{"formula": "CuNd3GeSe7", "sg": "P63", "xc": "r²SCAN+rVV10", "shear modulus [GPa]": 32.0, "modulus of elasticity in tension [GPa]": 81.9, "Poisson's ratio ν": 0.28, "density [g/cc]": 6.34, "bulk modulus B [GPa]": 62.2, "universal anisotropy index A^U": 0.13, "observed": "density 6.403 g/cm³ (hexagonal, calculated from X-ray cell)"}
{"formula": "GaInSr3Si2", "sg": "Imm2", "xc": "r2SCAN meta-GGA", "shear modulus [GPa]": 32.7, "modulus of elasticity in tension [GPa]": 78.9, "Poisson's ratio ν": 0.21, "density [g/cc]": 4.19, "bulk modulus B [GPa]": 44.3, "universal anisotropy index A^U": 0.16}
{"formula": "RhMgY", "sg": "Pnma", "xc": "r2SCAN meta-GGA", "shear modulus [GPa]": 31.3, "modulus of elasticity in tension [GPa]": 83.7, "Poisson's ratio ν": 0.34, "density [g/cc]": 5.82, "bulk modulus B [GPa]": 86.2, "universal anisotropy index A^U": 0.42}
{"formula": "Pt6MnNb", "sg": "P4/mmm", "xc": "r2SCAN meta-GGA", "shear modulus [GPa]": 101, "modulus of elasticity in tension [GPa]": 266, "Poisson's ratio ν": 0.32, "density [g/cc]": 17.8, "bulk modulus B [GPa]": 245, "universal anisotropy index A^U": 0.38}
{"formula": "AgAlS2O8", "sg": "C2/m", "xc": "r2SCAN meta-GGA", "shear modulus [GPa]": 26.1, "modulus of elasticity in tension [GPa]": 67.7, "Poisson's ratio ν": 0.30, "density [g/cc]": 3.75, "bulk modulus B [GPa]": 35.5, "universal anisotropy index A^U": 6.2}
{"formula": "Ga6RuLa", "sg": "P4/mmm", "xc": "r2SCAN meta-GGA", "shear modulus [GPa]": 37.4, "modulus of elasticity in tension [GPa]": 98.8, "Poisson's ratio ν": 0.32, "density [g/cc]": 7.26, "bulk modulus B [GPa]": 91.6, "universal anisotropy index A^U": 0.06}
{"formula": "CaAu2Sn", "sg": "P63/mmc", "xc": "r2SCAN meta-GGA", "shear modulus [GPa]": 26.1, "modulus of elasticity in tension [GPa]": 70.0, "Poisson's ratio ν": 0.34, "density [g/cc]": 10.2, "bulk modulus B [GPa]": 73.2, "universal anisotropy index A^U": 0.15}
{"formula": "ScNiSr3O6", "sg": "C2/c", "xc": "r²SCAN+U", "shear modulus [GPa]": 65.2, "modulus of elasticity in tension [GPa]": 166, "Poisson's ratio ν": 0.27, "density [g/cc]": 5.27, "bulk modulus B [GPa]": 121, "universal anisotropy index A^U": 0.63}
{"formula": "Al3Co8Mn4Ge", "sg": "R-3m", "xc": "r2SCAN meta-GGA", "shear modulus [GPa]": 118, "modulus of elasticity in tension [GPa]": 295, "Poisson's ratio ν": 0.25, "density [g/cc]": 7.71, "bulk modulus B [GPa]": 200, "universal anisotropy index A^U": 0.90}
{"formula": "Ni6BAs2", "sg": "P-62m", "xc": "r2SCAN meta-GGA", "shear modulus [GPa]": 74.9, "modulus of elasticity in tension [GPa]": 200, "Poisson's ratio ν": 0.33, "density [g/cc]": 8.73, "bulk modulus B [GPa]": 197, "universal anisotropy index A^U": 0.62}
{"formula": "C8H5FeNO2S", "sg": "P21/m", "xc": "r²SCAN+rVV10", "shear modulus [GPa]": 6.0, "modulus of elasticity in tension [GPa]": 15.5, "Poisson's ratio ν": 0.29, "density [g/cc]": 1.84, "bulk modulus B [GPa]": 12.0, "universal anisotropy index A^U": 0.90}
{"formula": "IrSbP", "sg": "P21/c", "xc": "r2SCAN meta-GGA", "shear modulus [GPa]": 110, "modulus of elasticity in tension [GPa]": 270, "Poisson's ratio ν": 0.23, "density [g/cc]": 10.2, "bulk modulus B [GPa]": 164, "universal anisotropy index A^U": 0.40}